DFT results

[r2SCAN] am-InGaZnO4, O atom (neighbours Ga at 1.85 Å (which has 4 O), Ga at 1.90 Å (4 O), In at 2.20 Å (4 O); 2.97 Å from the defect) at an O vacancy (charge +1; the missing O was bonded to 1 In and 3 Zn; nearest metals Zn at 1.9 Å, Zn at 2.0 Å, In at 2.2 Å, Zn at 2.4 Å and Ga at 3.4 Å) (remark: not checked against measurements; a learned potential made the glass; it may ionize in a larger cell; this form is never the stable one in HSE06): ¹⁷O a_iso = -105 MHz, principal value of A(¹⁷O) with the smallest magnitude = -95.0 MHz, intermediate-magnitude principal component of the oxygen-17 hyperfine interaction = -95.0 MHz, principal ¹⁷O hyperfine coupling constant of largest magnitude = -125 MHz
[HSE06 on r²SCAN geometries] amorphous InGaZnO_x (In/Ga/Zn molar ratio 1/3/6), O atom (neighbours Ga at 1.81 Å (which has 3 O), Ga at 2.07 Å (5 O), In at 2.16 Å (5 O), Zn at 2.34 Å (5 O); 3.1 Å from the defect) at an O vacancy (charge +1; the missing O was bonded to 2 Ga and 1 Zn; nearest metals Ga at 1.6 Å, Ga at 1.8 Å, Zn at 2.5 Å, Ga at 3.4 Å and Zn at 3.5 Å) (remark: not checked against measurements; a learned potential made the glass; this form is never the stable one in HSE06): ¹⁷O a_iso = -15.1 MHz, principal value of A(¹⁷O) with the smallest magnitude = -1.3 MHz, intermediate-magnitude principal component of the oxygen-17 hyperfine interaction = -1.6 MHz, principal ¹⁷O hyperfine coupling constant of largest magnitude = -42.5 MHz
[LAK on r²SCAN geometries] amorphous InGaZnO_x (In/Ga/Zn molar ratio 1/3/2), O atom (neighbours Ga at 1.77 Å (which has 3 O), Ga at 1.86 Å (4 O); 2.76 Å from the defect) at an O vacancy (charge +1; the missing O was bonded to 2 Ga and 1 Zn; nearest metals Ga at 1.9 Å, Zn at 2.0 Å, Ga at 2.2 Å, Ga at 3.7 Å and Zn at 3.9 Å) (remark: not checked against measurements; a learned potential made the glass; this form is never the stable one in HSE06): ¹⁷O a_iso = -35.1 MHz, principal value of A(¹⁷O) with the smallest magnitude = -24.6 MHz, intermediate-magnitude principal component of the oxygen-17 hyperfine interaction = -25.3 MHz, principal ¹⁷O hyperfine coupling constant of largest magnitude = -55.3 MHz
[HSE06 on r²SCAN geometries] amorphous Ga-Zn-O with Ga:Zn = 1:2, O atom (neighbours Ga at 1.86 Å (which has 3 O), Zn at 1.94 Å (4 O), Zn at 1.95 Å (4 O); 3.47 Å from the defect) at an O vacancy holding one H (charge 0; as H on metal; the missing O was bonded to 1 Ga and 2 Zn; nearest metals Zn at 1.4 Å, Zn at 2.0 Å, Ga at 2.6 Å, Ga at 3.2 Å and Zn at 3.5 Å) (remark: not checked against measurements; a learned potential made the glass; this form is never the stable one in HSE06): ¹⁷O a_iso = -47.4 MHz, principal value of A(¹⁷O) with the smallest magnitude = -31.7 MHz, intermediate-magnitude principal component of the oxygen-17 hyperfine interaction = -32.2 MHz, principal ¹⁷O hyperfine coupling constant of largest magnitude = -78.2 MHz
[HSE06 on r²SCAN geometries] am-Ga2O3, O atom (neighbours Ga at 1.87 Å (which has 4 O), Ga at 1.88 Å (5 O), Ga at 2.02 Å (5 O); 2.95 Å from the defect) at an O vacancy holding one H (charge 0; as H on metal; the missing O was bonded to 3 Ga; nearest metals Ga at 1.9 Å, Ga at 2.0 Å, Ga at 3.0 Å, Ga at 3.0 Å and Ga at 3.0 Å) (remark: not checked against measurements; a learned potential made the glass; this form is never the stable one in HSE06): ¹⁷O a_iso = -55.1 MHz, principal value of A(¹⁷O) with the smallest magnitude = -43.0 MHz, intermediate-magnitude principal component of the oxygen-17 hyperfine interaction = -43.5 MHz, principal ¹⁷O hyperfine coupling constant of largest magnitude = -78.7 MHz
[HSE06 on r²SCAN geometries] amorphous InGaZnO_x (In/Ga/Zn molar ratio 1/4/1), O atom (neighbours Ga at 1.78 Å (which has 3 O), Zn at 1.90 Å (4 O), In at 2.24 Å (6 O); 3.06 Å from the defect) at an O vacancy (charge +1; the missing O was bonded to 1 In, 1 Ga and 1 Zn; nearest metals Ga at 1.7 Å, In at 2.0 Å, Zn at 2.5 Å, Ga at 3.2 Å and Ga at 3.5 Å) (remark: not checked against measurements; a learned potential made the glass; this form is never the stable one in HSE06): ¹⁷O a_iso = -20.1 MHz, principal value of A(¹⁷O) with the smallest magnitude = -6.3 MHz, intermediate-magnitude principal component of the oxygen-17 hyperfine interaction = -6.9 MHz, principal ¹⁷O hyperfine coupling constant of largest magnitude = -47.1 MHz
[HSE06 on r²SCAN geometries] amorphous Ga-Zn-O with Ga:Zn = 1:1, O atom (neighbours Ga at 1.87 Å (which has 5 O), Zn at 1.92 Å (4 O), Zn at 1.95 Å (4 O); 5.95 Å from the defect) at an O vacancy holding one H (charge 0; as H on metal; the missing O was bonded to 2 Ga and 1 Zn; nearest metals Zn at 1.8 Å, Ga at 1.9 Å, Zn at 2.5 Å, Ga at 2.8 Å and Ga at 3.3 Å) (remark: not checked against measurements; a learned potential made the glass; this form is never the stable one in HSE06): ¹⁷O a_iso = -75.0 MHz, principal value of A(¹⁷O) with the smallest magnitude = -63.0 MHz, intermediate-magnitude principal component of the oxygen-17 hyperfine interaction = -63.0 MHz, principal ¹⁷O hyperfine coupling constant of largest magnitude = -98.0 MHz
[HSE06 on r²SCAN geometries] amorphous InGaZnO_x (In/Ga/Zn molar ratio 2/3/1), O atom (neighbours Ga at 1.84 Å (which has 3 O), In at 2.06 Å (6 O), Zn at 2.10 Å (5 O); 3.15 Å from the defect) at an O vacancy (charge +1; the missing O was bonded to 2 In and 2 Ga; nearest metals Ga at 1.9 Å, In at 2.3 Å, Ga at 2.5 Å, In at 2.8 Å and In at 3.6 Å) (remark: not checked against measurements; a learned potential made the glass; it may ionize in a larger cell; this form is never the stable one in HSE06): ¹⁷O a_iso = -38.4 MHz, principal value of A(¹⁷O) with the smallest magnitude = -28.0 MHz, intermediate-magnitude principal component of the oxygen-17 hyperfine interaction = -28.9 MHz, principal ¹⁷O hyperfine coupling constant of largest magnitude = -58.3 MHz
[HSE06 on r²SCAN geometries] amorphous Ga-Zn oxide (Ga:Zn = 5:1), O atom (neighbours Ga at 1.87 Å (which has 3 O), Ga at 1.88 Å (4 O), Ga at 2.09 Å (5 O); 2.49 Å from the defect) at an O vacancy (charge +1; the missing O was bonded to 3 Ga and 1 Zn; nearest metals Ga at 1.7 Å, Ga at 2.1 Å, Ga at 2.1 Å, Zn at 2.7 Å and Ga at 3.5 Å) (remark: not checked against measurements; a learned potential made the glass; this form is never the stable one in HSE06): ¹⁷O a_iso = -56.5 MHz, principal value of A(¹⁷O) with the smallest magnitude = -45.6 MHz, intermediate-magnitude principal component of the oxygen-17 hyperfine interaction = -45.8 MHz, principal ¹⁷O hyperfine coupling constant of largest magnitude = -78.1 MHz
[r2SCAN] amorphous InGaZnO_x (In/Ga/Zn molar ratio 2/1/3), O atom (neighbours Ga at 1.78 Å (which has 3 O), Zn at 2.08 Å (4 O), In at 2.15 Å (5 O); 3.0 Å from the defect) at an O vacancy (charge +1; the missing O was bonded to 2 In, 1 Ga and 1 Zn; nearest metals In at 2.4 Å, In at 2.4 Å, Zn at 2.5 Å, Ga at 2.7 Å and Ga at 3.2 Å) (remark: not checked against measurements; a learned potential made the glass; it may ionize in a larger cell; this form is never the stable one in HSE06): ¹⁷O a_iso = -40.8 MHz, principal value of A(¹⁷O) with the smallest magnitude = -28.2 MHz, intermediate-magnitude principal component of the oxygen-17 hyperfine interaction = -28.9 MHz, principal ¹⁷O hyperfine coupling constant of largest magnitude = -65.3 MHz
[HSE06 on r²SCAN geometries] amorphous Ga-Zn-O with Ga:Zn = 2:1, O atom (neighbours Ga at 1.84 Å (which has 5 O), Ga at 1.84 Å (3 O), Zn at 2.00 Å (4 O); 2.93 Å from the defect) at an O vacancy (charge +1; the missing O was bonded to 2 Ga and 1 Zn; nearest metals Ga at 1.4 Å, Ga at 1.8 Å, Zn at 2.6 Å, Ga at 3.5 Å and Zn at 3.6 Å) (remark: not checked against measurements; a learned potential made the glass; this form is never the stable one in HSE06): ¹⁷O a_iso = -57.0 MHz, principal value of A(¹⁷O) with the smallest magnitude = -47.0 MHz, intermediate-magnitude principal component of the oxygen-17 hyperfine interaction = -47.4 MHz, principal ¹⁷O hyperfine coupling constant of largest magnitude = -76.7 MHz
[HSE06 on r²SCAN geometries] amorphous InGaZnO_x (In/Ga/Zn molar ratio 2/1/1), O atom (neighbours Zn at 1.89 Å (which has 3 O), Zn at 2.01 Å (4 O), In at 2.11 Å (5 O), In at 2.27 Å (6 O); 2.7 Å from the defect) at an O vacancy (charge +1; the missing O was bonded to 2 In and 2 Zn; nearest metals Zn at 2.2 Å, In at 2.2 Å, In at 2.3 Å, Zn at 2.5 Å and Zn at 3.5 Å) (remark: not checked against measurements; a learned potential made the glass; it may ionize in a larger cell; this form is never the stable one in HSE06): ¹⁷O a_iso = -63.8 MHz, principal value of A(¹⁷O) with the smallest magnitude = -56.9 MHz, intermediate-magnitude principal component of the oxygen-17 hyperfine interaction = -57.4 MHz, principal ¹⁷O hyperfine coupling constant of largest magnitude = -77.0 MHz